Simulation summary

formula & theory & mean intraband plasma frequency [eV] \\
\hline
A15 AuTi$_{3}$ & r2SCAN, from the Fermi surface & 2.56 \\